{"compound": "LaCoO3", "space_group": "R-3c", "experimental value": "LaCoO3 (phase not stated): saturation moment per atom = 0.14 μB (film, 10 K, epitaxially strained on LSAT(111))", "method": "r²SCAN+U", "net moment [μB per atom]": 0.0}
{"compound": "Zn2TiO4", "space_group": "R-3", "method": "HSEsol", "net moment [μB per atom]": 0.0}
{"compound": "monoclinic CuHgSiPS2", "space_group": "C2/m", "method": "HSE06", "net moment [μB per atom]": 0.0}
{"compound": "cubic Sr6La6RhPd24Zn8", "space_group": "Pm-3m", "method": "r2SCAN", "net moment [μB per atom]": 0.0}
{"compound": "orthorhombic Ag2Al6AsP3S4", "space_group": "Pmc21", "method": "r2SCAN", "net moment [μB per atom]": 0.0}
{"compound": "ThOs2P2", "space_group": "P4/nmm", "method": "r2SCAN", "net moment [μB per atom]": 0.0}
{"compound": "cubic GaTaF6", "space_group": "Ia-3", "method": "r2SCAN", "net moment [μB per atom]": 0.0}
{"compound": "CsBa7Hf8N16", "space_group": "Amm2", "method": "r2SCAN", "remark": "the magnetic order is undecided", "net moment [μB per atom]": 0.0}
{"compound": "rhombohedral Lu2HfSnS6", "space_group": "R3", "method": "r²SCAN+rVV10", "net moment [μB per atom]": 0.0}
{"compound": "Mn2Pb", "space_group": "I4/mmm", "method": "r2SCAN", "net moment [μB per atom]": 0.0}
{"compound": "Gd8Ta7WO32", "space_group": "C2", "method": "r2SCAN", "remark": "the magnetic order is undecided", "net moment [μB per atom]": 0.6}
{"compound": "tetragonal V5Pd25Te8", "space_group": "I4/m", "method": "PBEsol", "net moment [μB per atom]": 0.0}
{"compound": "cubic Sc2Co21B6", "space_group": "Fm-3m", "method": "r2SCAN", "net moment [μB per atom]": 1.0}
{"compound": "monoclinic Li2Mg3ZrO6", "space_group": "C2/m", "method": "HSE06", "net moment [μB per atom]": 0.0}
{"compound": "orthorhombic Th3Te", "space_group": "Pbcm", "method": "r2SCAN", "net moment [μB per atom]": 0.0}
{"compound": "orthorhombic YRu2B2", "space_group": "Fddd", "method": "r2SCAN", "net moment [μB per atom]": 0.0}
{"compound": "tetragonal CaCu4P2", "space_group": "P42/mnm", "method": "r2SCAN", "net moment [μB per atom]": 0.0}
{"compound": "tetragonal AuIn7Ga24P32", "space_group": "P-42m", "method": "r²SCANh", "net moment [μB per atom]": 0.0}
{"compound": "tetragonal CsLaRh4Si4", "space_group": "P4/mmm", "method": "r2SCAN", "net moment [μB per atom]": 0.0}
{"compound": "InWO3", "space_group": "Pm-3m", "method": "r2SCAN", "net moment [μB per atom]": 0.0}
{"compound": "monoclinic vanadium trioxide (V2O3)", "space_group": "P2/c", "method": "r2SCAN", "net moment [μB per atom]": 0.0}
{"compound": "tetragonal Hf2V6O19", "space_group": "I4/m", "method": "HSE06", "net moment [μB per atom]": 0.0}
{"compound": "cubic thulium aluminium garnet (Tm3Al5O12)", "space_group": "Ia-3d", "method": "r2SCAN", "remark": "4f moments left out", "net moment [μB per atom]": 0.0}
{"compound": "Na2Sr2Th3N6", "space_group": "R-3m", "method": "r²SCAN+rVV10", "net moment [μB per atom]": 0.0}